DFT results

With HSE12s, we obtain for a (10-10)-cut slab of CoAuSn4 (~8 Å slab cut parallel to {211} of the cubic parent structure, with Bi occupying the outermost Sn sites) (remark: doubtful: a label or description may not fit the structure that was computed) a near-Fermi-level density of states (DOS, window half-width ≈ 0.2 eV) of 0.389 states/eV per atom.

With PET-OMat-S (machine-learned potential), we obtain for PrMn2Ge2 (I4/mmm, No. 139) a volume of 18 Å³/atom.

With HSE06, we obtain for the (0001) face of Sc6Sn2O (P-3m1, No. 164) (d_slab = 10.2 Å) a calculated band gap Eg of 0.0 eV.

Calculations on a neutral missing Y atom (next to 3 Se and 3 Te) in Y8PTe4Se3 (R-3m, No. 166) (32-atom supercell) with r2SCAN yield a near-Fermi-level density of states (DOS, window half-width ≈ 0.4 eV) of 0.391 states/eV per atom.

Calculations on Cs2In2As2O (C2/m, No. 12) with r2SCAN yield an a of 13.23 Å, a unit-cell parameter b of 4.365 Å, a unit-cell edge length c of 8.539 Å, a density of 5.190 g/cm^3, an average nearest-neighbour interatomic distance of 2.597 Å and a β (conventional cell) of 120.9 deg.

Calculations on MgIn3Ga2O8 (Imm2, No. 44) with AM05 (remark: doubtful: it includes the strain energy of another functional's geometry) yield an E_form of -1.7 eV atom⁻¹.

With PBEsol, we obtain for the (001) face of BaCa2Sn (Cmcm, No. 63) (d_slab = 9.0 Å) an electron work function of 2.4 eV.

Calculations on the (110) surface of HfZr3N4 (P4/mmm) (11.4 Å film) with r2SCAN+SOC yield a calculated band gap Eg of 0.0 eV.

Calculations on HfTi2SiO8 (Cmm2, No. 35) with GW (G₀W₀@PBE) yield a calculated band gap Eg of 3.4 eV.

With r2SCAN, we obtain for a neutral missing As atom (site 4 of 4) in a sheet of GeAs2 (germanium diarsenide) (48-atom supercell) an ionization potential of 5.4 eV.

Calculations on ZrNi2Cu3 (Cmmm) with r2SCAN yield an a of 4.738 Å, a unit-cell parameter b of 8.203 Å, a unit-cell edge length c of 4.048 Å, a density of 8.428 g/cm^3, an average nearest-neighbour interatomic distance of 2.454 Å and an average nearest-neighbor distance around Zr (CN = 6) of 2.735 Å.

With r2SCAN, we obtain for a neutral interstitial He atom in Bi2AsTe (R-3m, No. 166) (32-atom supercell, referenced to the pure elements) a defect formation energy of 0.9 eV.

With r2SCAN, we obtain for a neutral interstitial O atom in RbCuCl3 (rubidium copper trichloride) (I4/mmm, No. 139) (30-atom supercell) a net spin magnetization integrated over the cell of 0.057 μB and a max. atomic spin moment ms of 0.454 μB.

Calculations on NiGeP3 (Cc, No. 9) with r2SCAN yield an a of 5.279 Å, a unit-cell parameter b of 10.64 Å, a unit-cell edge length c of 6.134 Å, a density of 4.658 g/cm^3, an average nearest-neighbour interatomic distance of 2.255 Å and a β (conventional cell) of 111.9 deg.

With PBEsol, we obtain for the (11-20) surface of Sc2Te3 (R-3) (10.6 Å film) an EA of 4.9 eV.

With PBEsol, we obtain for Co substituting for Pd (site 1 of 5) in MgHf3Pd12 (P4/mmm) (1 in 24) an energy of substitution of 1.3 eV.

With MACE-MPA-0 (machine-learned potential), we obtain for a neutral Al vacancy in ScFeAl2 (P4/mmm) (32-atom cell, from the pure elements) a defect formation energy of 2.7 eV.

With LDA, we obtain for BaSrSn2Zn2Sb4 (Cm, No. 8) an E_form of -0.4 eV atom⁻¹.

Calculations on CuIn2AsS2 (I-4m2, No. 119) with MACE-MPA-0+D3(BJ) (machine-learned potential) (remark: without LO-TO splitting) yield a highest optical phonon frequency at Γ of 297 cm^-1.

With LDA, we obtain for Sr2CaPbSe4 (P2/m, No. 10) a calculated band gap Eg of 2.1 eV.

With LDA, we obtain for a neutral missing La atom in MgLa2Ni4Sb3 (P-4m2, No. 115) (30-atom supercell, referenced to the pure elements) (remark: doubtful: it includes the strain energy of another functional's geometry) a defect formation energy of 4.2 eV.

With WC, we obtain for CuAu-ordered copper indium sulfide a bulk modulus of 77 GPa. Experimentally, CuInS2 (chalcopyrite, I-42d) has a bulk modulus of 71.1 GPa.

With r2SCAN, we obtain for Pb2CdSeTe2 (P3m1) an a of 4.425 Å and a unit-cell edge length c of 10.84 Å.

Calculations on a neutral Mg-on-Sn antisite defect in Mg4Ag3Sn (R-3m, No. 166) (32-atom supercell) with r2SCAN yield a near-Fermi-level density of states (DOS, window half-width ≈ 0.4 eV) of 0.267 states/eV per atom.